With r2SCANh, we obtain for SrZn15SeS15 in Pmn21 a calculated VBM–CBM gap of 3.33 eV.
With r2SCAN+rVV10, we obtain for the (100) surface of CaPbGeO4 in Pnma an ionization potential of 5.24 eV.
Calculations on Mn4OsPd27 in Pm-3m, no. 221 with r²SCAN yield a modulus of rigidity (G) of 60 GPa and a Young's modulus E of 162 GPa.
Calculations on KCuRh2Se4 in Cmcm, no. 63 with r2SCAN+rVV10 yield a mass per unit volume of 6.48 g/cm³, a cohesive energy (E_coh) of 3.86 eV/atom and a DOS at the Fermi level of 0.313 per eV per atom.
Calculations on AuRhS2 in R3m, no. 160 with HSE06 yield a calculated minimum vertical gap between the valence and conduction bands of 1.49 eV and a calculated electronic band gap Eg with SOC included of 1.14 eV.
With r2SCAN+rVV10, we obtain for Y3ScS6 in P21/m, no. 11 a magnetic moment per atom of 0.00 μB per atom.
With evGW0, we obtain for InGa3As4 in I-42m a calculated VBM–CBM gap of 1.19 eV. Measurements on In0.25Ga0.75As (alloy, F-43m) find a band gap of 1.18 eV (film, strained on GaAs, optical measurement).
Calculations on Cs2GeO3 in Cmcm, no. 63 with HSE06 yield a magnetic moment per atom of 0.00 μB per atom.
With r2SCAN+U ΔSCF, scaled to measurement, we obtain for Li4Ca3Si2N6 in C2/m an estimated energy of the first Ce³⁺ 4f–5d absorption band of 2.31 eV.
Calculations on LiCa2CeSeS3 in Amm2, no. 38 with r²SCAN yield an elongation of the equilibrium morphology of 1.03 and an equilibrium morphology sphericity of 0.81.
With r²SCAN, we obtain for the (001) surface of Mo25As19 in Cm a surface energy of 0.99 J m-2.
With r²SCAN, we obtain for TiP2 in C2/m a mass per unit volume of 3.93 g/cm³, a cohesive energy (E_coh) of 4.52 eV/atom and a DOS at the Fermi level of 0.483 per eV per atom. As measured, TiP2 (phase not stated) has a density of 4.272 g/cm³ (X-ray).